Task: estimate the DFT-r2SCAN result for MgPt₅ (Cmmm).
Answer: ρλ along the worst axis 15.9 ×10⁻¹⁶ Ω m²

Task: estimate the DFT-r2SCAN result for La₃Au₂Ga₄ (C2/m).
Answer: ρλ along the worst axis 40.3 ×10⁻¹⁶ Ω m²

Task: estimate the DFT-r2SCAN result for Mo₂Rh₅Pt₂ (C2/m).
Answer: ρλ along the worst axis 15.6 ×10⁻¹⁶ Ω m²

Q: What does DFT-r2SCAN give for Hf₆RuGa₂ (P6̄2m)?
A: The ρλ along the worst axis is 19.9 ×10⁻¹⁶ Ω m².

Q: What does DFT-r2SCAN give for Sr₃PdIn₃Sn₂ (P6̄2m)?
A: The ρλ along the worst axis is 27.9 ×10⁻¹⁶ Ω m².

Q: What does r2SCAN+rVV10 give for Ag₂Hg₂I₃ (C2/m)?
A: The ρλ along the worst axis is 445 ×10⁻¹⁶ Ω m².

Q: What does DFT-r2SCAN give for Hf3Ir3GaGe2 (P-62m)?
A: The ρλ along the worst axis is 50.9 ×10⁻¹⁶ Ω m².

Q: What does DFT-r2SCAN give for CuZnSe₂ (P3m1)?
A: The ρλ along the worst axis is 32.1 ×10⁻¹⁶ Ω m².